Computed values

| crystal | symmetry | system | experiment | theory | remark | result |
|---|---|---|---|---|---|---|
| Cu2MnZrS4 | Fmm2 | neutral Cu-on-Zr antisite, 32-atom cell | - | HSE06 | doubtful: the run may have ended in a false, metastable or unconverged electronic or spin state | computed largest E$_g$ near the Fermi energy 1.331 eV; net spin magnetization integrated over the cell 0.000 Bohr magnetons |
| wurtzite InSb | P6$_3$mc, hexagonal | Ir$_\text{In}$, with 5.56% iridium | - | r2SCAN | - | length of lattice vector a 4.602 Å; c lattice constant 7.569 Å; mean dopant-site bond length (CN = 4) 2.551 Å; volume change per atom -1.456 % |
| HgZn4S2Te3 | Cm | (010) surface, 6.2 Å film | - | vdW-DF3-opt1 | doubtful: it includes the strain energy of another functional's geometry | surface energy per unit area 0.39 J/m2 |
| monoclinic Ba$_2$Cu$_2$Cd$_2$S$_5$(100) surface | C2/m, monoclinic | film thickness 6.6 Å | - | BEEF-vdW | - | conduction band minimum below the vacuum level 2.86 eV |
| orthorhombic GaAl$_2$PAs$_2$(001) surface | Immm, orthorhombic | film thickness 22.7 Å | - | r2SCAN | - | surface energy per unit area 0.70 J/m2 |
| tetragonal CaMgSb(100) surface | I4/mmm, tetragonal | film thickness 4.4 Å | - | r2SCAN | - | computed minimum direct energy gap 0.403 eV |
| Pb3O4 | Pbam | Pd substituting for Pb (site 1 of 2), 1 in 12 | Pb3O4 (P42/mbc): band gap = 2.1 eV (n-type) | r2SCAN+rVV10 | - | computed largest E$_g$ near the Fermi energy 0.869 eV; computed E$_{gap}$ (HOMO-LUMO) 0.869 eV |
| trigonal ordered VW$_{0.5}$Mo$_{0.5}$S$_4$ | P3m1, trigonal | neutral native vanadium interstitial, pure-element reservoirs, 36-atom supercell | - | r2SCAN | doubtful: it includes the strain energy of another functional's geometry | E$_f$ -0.96 eV |
| triclinic ordered In$_{0.8}$Al$_{0.2}$P$_{0.4}$Sb$_{0.6}$ | P1, triclinic | neutral H$_\text{i}$, pure-element reservoirs, 30-atom supercell | - | r2SCAN+SOC | doubtful: it includes the strain energy of another functional's geometry | E$_f$ 1.01 eV |
| UFe8Al4 | C2/m | neutral U-on-Fe antisite (site 1 of 2), 26-atom cell, from the pure elements | - | PET-OMat-S (machine-learned potential) | - | E$_f$ 1.07 eV |
| monoclinic Ga$_2$S$_3$ | - | Re$_\text{Ga}$ (site 2 of 2), 1 of 12 replaced | - | vdW-DF3-opt2 | - | computed E$_{gap}$ (HOMO-LUMO) 0.537 eV |
| Cu2HgSiSe4 | Pmn21 | Sb substituting for Hg, 1 in 4 | - | r2SCAN | - | energy of substitution 1.66 eV |
| rhombohedral Ge$_4$C(11$\bar{2}$0) surface | R$\bar{3}$m, rhombohedral | film thickness 3.7 Å | - | HSE06 | - | computed band-gap energy 0.00 eV |
| monoclinic Rb$_2$Ag$_2$ZrSe$_2$Te$_2$ | C2, monoclinic | - | - | mTASK | - | computed largest E$_g$ near the Fermi energy 2.739 eV; computed E$_{gap}$ (HOMO-LUMO) 2.739 eV |
| rhombohedral BaPdAg$_2$In$_4$ | R$\bar{3}$m, rhombohedral | Cu$_\text{Pd}$, 1 of 4 replaced | - | r2SCAN | - | N(E) within ~0.4 eV of E$_F$ 0.384 states/eV per atom |
| orthorhombic TaFeAs | Pnma, orthorhombic | vanadium-on-Ta substitution, 1 of 8 replaced | - | N12 | doubtful: it includes the strain energy of another functional's geometry | energy of substitution 0.13 eV |